Calculated properties

DFT (PBEsol) run on Co4SrO8 [R-3m], neutral cobalt self-interstitial (Co_i), relative to the pure elements, supercell of 26 atoms (remark: doubtful: the cell isn't fully relaxed) finished: formation energy = 0.98 eV